Cd4SSeTe2 in P3m1, No. 156 | PBEsol | lattice constant a 4.404 Å | lattice constant c 14.39 Å | density 5.605 g/cm³ | mean distance to the nearest neighbour 2.660 Å | shortest distance from Cd to its first shell of neighbours 2.525 Å | longest distance from Cd to its first shell of neighbours 2.814 Å
YTaAg3Ga3 in P-4m2, +1.5% biaxial strain in the (110) plane, other dimensions held | r2SCAN | mean distance to the nearest neighbour 2.863 Å | shortest distance from Y to its first shell of neighbours 3.041 Å | longest distance from Y to its first shell of neighbours 3.145 Å
MoW2 in Fmmm | PW91 | theoretical band gap 0.00 eV
Hf3TiSe8, sheet, +0.5% uniaxial strain in its plane, at right angles to a shortest lattice vector | PBE | energy relative to the unstrained cell 0.206 meV/atom | uniaxial stress, positive in tension 0.338 N/m
In3Ga4Sb7 in R3m, No. 160 | PBEsol | formation energy -0.08 eV/atom
NbSi5C6 in P3m1, No. 156 | LDA | density of states within about 0.4 eV of the Fermi level 0.202 states/eV per atom
NiAs-type BiNi in P63/mmc, No. 194, uniaxial strain ∥ [0001]: +2%, transverse dimensions constant | PET-OMAD-S (machine-learned potential) | lowest optical phonon at the zone centre (negative if imaginary) 92.01 cm⁻¹
ordered Ge0.75Si0.25 in P3m1, No. 156, -1.5% (0001) biaxial strain | PBEsol (remark: without LO-TO splitting) | highest zone-center phonon frequency 409 cm-1